Computed values

r²SCAN gives one additional O atom incorporated in an amorphous W50Si20N30 matrix (averaged over cells, highest saddle of the easiest percolating path) (remark: a learned potential made the glass) a closest host-atom distance from O of 1.75 Å and an O coordination number of 3.7.